Simulation summary

| compound | symmetry | case | functional | remark | result |
|---|---|---|---|---|---|
| AlSb (F-43m) with C on 6.25% of the Al sites (1.1×10²¹ cm⁻³) | - | periodic array of neutral dopants, at the undoped r2SCAN+rVV10 lattice, no spin-orbit coupling | HSE06 on r2SCAN geometries | not checked against measurements | VBM energy of the doped crystal relative to the pristine VBM, after alignment at the host cores 0.022 eV; Bloch spectral weight of the VB edge 94 %; proportion of the VBM wavefunction residing on C 1.2 %; Ev(minority spin) − Ev(majority spin) 0.014 eV; CBM shift upon doping, with host-core alignment 0.015 eV; Bloch spectral weight of the CB edge 85 % |
| monoclinic ZrO2 | P21/c | C on O's site next to Ga on Zr's site, charge +2, spin 1/2, on the O site with 3 Zr at a mean 2.09 Å, about C1 symmetry, nucleus: O with 1 C at 1.34 Å and 2 Zr at 2.10 to 2.40 Å, 1.34 Å from the atom with the most spin | DFT-HSE06 | - | smallest-magnitude principal value of the ¹⁷O hyperfine tensor 7.18 MHz; ¹⁷O principal hyperfine coupling constant (middle by magnitude) 8.45 MHz; ¹⁷O principal hyperfine coupling constant (largest in magnitude) -49.5 MHz; core-polarization contribution to the ¹⁷O isotropic hyperfine coupling constant 14.9 MHz |
| a single F adatom on bare NiAl(110) | - | - | transition-state theory on RPBE with r2SCAN+rVV10's prefactor | the same calculation in r2SCAN+rVV10 missed its lab check on barriers | Γ_hop per path in the easiest direction at 25 °C 3.1e+09 s⁻¹; Γ_hop per path in the easiest direction at 100 °C 1.2e+10 s⁻¹; Γ_hop per path in the easiest direction at 250 °C 5.4e+10 s⁻¹ |
| amorphous gallium zinc oxide with an atomic Ga:Zn ratio of 1:2 | - | Zn atom (bonded to 4 O; 3.38 Å from the defect) at an O vacancy (charge 0; the missing O was bonded to 3 Ga and 1 Zn; nearest metals Ga at 1.6 Å, Ga at 1.7 Å, Ga at 2.1 Å, Zn at 2.4 Å and Ga at 3.1 Å) | DFT-r2SCAN | such values missed their lab check; a learned potential made the glass; the sign means little, as η is near 1 | ⁶⁷Zn quadrupolar coupling constant C_Q 19.0 MHz; quadrupolar asymmetry parameter ηQ 0.91 |
| an antiparallel bilayer of MgCl2 on ZrS2 in AbC BaC stacking | - | sites lettered from the bottom, anions in capitals, strained to a common lattice | HSE06-D3(BJ) on r2SCAN+rVV10 geometries | not checked against measurements | change in electrostatic potential from the bottom vacuum to the top vacuum 54.9 mV |
| Si0.5Ge0.5(100)-(2×1), with one H on each dimer atom | - | etch step H2O2(g) → H2O (near the surface, with no covalent bond to it) + O (on the site's neighbour Ge and a further Ge), with the surface's Ge-Ge parted (the first reaction of H2O2 near the Si-Ge back bond of (*Ge)(*GeH)(*Si)SiH), near the site: one Ge that starts bonded to Si at 2.40, Ge at 2.43, Ge at 2.45 and Ge at 2.45 Å, 1.22 nm² cell | r2SCAN+rVV10 | not checked against measurements; a structure isn't fully relaxed; one random arrangement of the alloy | energy of the product state with respect to the non-interacting reactants -1.43 eV |
| gaseous As(NHMe)3 | - | name: tris(methylamino)arsine | G0W0@ωB97X-D3(BJ)//ωB97X-D3(BJ) | - | binding energy of occupied level 7 counted down from the HOMO, degenerate levels counted once 13.8 eV; binding energy of occupied level 8 counted down from the HOMO, degenerate levels counted once 13.8 eV; binding energy of occupied level 9 counted down from the HOMO, degenerate levels counted once 14.3 eV; binding energy of occupied level 10 counted down from the HOMO, degenerate levels counted once 14.6 eV; binding energy of occupied level 11 counted down from the HOMO, degenerate levels counted once 14.7 eV; binding energy of occupied level 12 counted down from the HOMO, degenerate levels counted once 15.1 eV |
| bare (111)-oriented nickel surface | - | ordered monolayer of the carboxylic acid C3H6O2 (R-COOH → RCOO* + ½ H2, R = ethyl), molecular coverage 3.85 nm⁻², 1 per periodic cell | optB88-vdW on rev-vdW-DF2 geometries | not checked against measurements | SAM formation energy per molecule vs the unfunctionalized surface and gas-phase precursor (negative if exothermic) -1.13 eV |